{"compound": "Tb5S7", "space_group": "C2/m", "system": "(101)-oriented surface, S termination above S, S and Tb", "method": "r²SCAN", "E_surf [J m-2]": 0.71}
{"compound": "V2CuAl", "space_group": "P2_1/m", "system": "(001)-oriented surface, CuAl termination above 2 V", "method": "r²SCAN", "E_surf [J m-2]": 1.45}